Computed values

With HSE06, we obtain for TlAlPo2 (I4/mcm) (+4.5% biaxial strain in the (001) plane, other dimensions held) a calculated minimum direct band gap of 0.684 eV, an optical transition energy (median) of 3.653 eV, a strain energy of 18.20 meV per atom and an average in-plane normal stress (+ tensile, − compressive) of 1.691 GPa.
With HSE12, we obtain for Bi7SbSe12 (Pm) a calculated minimum direct band gap of 1.751 eV.
With HSE06, we obtain for Cs2I5Sc (P4/mmm) (-1.5% uniaxial strain along [001]) a calculated minimum direct band gap of 3.154 eV, a strain energy of 1.085 meV per atom and a σ_uniaxial (tensile > 0) of -0.450 GPa.
With RS-DDH, we obtain for CsBrI6 (C2/m) a calculated minimum direct band gap of 2.169 eV.
With TM, we obtain for LaAgSeSO8 (P3m1) (-1.2% biaxial strain in the (0001) plane) a calculated minimum direct band gap of 3.103 eV.
With TASK, we obtain for AlAsIn3P2Sb (Ima2) (-2% biaxial strain in the (001) plane) a calculated minimum direct band gap of 1.015 eV.
With vdW-DF-cx, we obtain for FInO3Se (P-1) a calculated minimum direct band gap of 3.103 eV.
Calculations on Al3As2InP2 (R3m) with PBEsol0 yield a calculated minimum direct band gap of 3.268 eV.
With r2SCAN, we obtain for CdK2S4Si (I-42m) a calculated minimum direct band gap of 2.576 eV.
With TASK, we obtain for SeSnTe (I2_12_12_1) a calculated minimum direct band gap of 1.927 eV.
With N12, we obtain for CuGaMgTe3 (Cm) (on the lattice of MgCuInTe3) a calculated minimum direct band gap of 0.249 eV.
With PBEsol, we obtain for MgP2Pb (I-42d) (+2.4% uniaxial strain along [001]) a calculated minimum direct band gap of 0.368 eV.
With rev-vdW-DF2, we obtain for BrOY (R-3m) (on the lattice of YOCl) a calculated minimum direct band gap of 4.179 eV.
With PBEsol+D3(BJ), we obtain for Al4GaNP4 (Imm2) (+1% uniaxial strain along [001]) a calculated minimum direct band gap of 0.602 eV.
With evGW0@r2SCAN, we obtain for Br2ClCs2Hg2I3 (Pm) (-1.6% uniaxial strain along [001]) a calculated minimum direct band gap of 4.247 eV.
With revM06, we obtain for PoSe2 (R-3m) a calculated minimum direct band gap of 1.968 eV.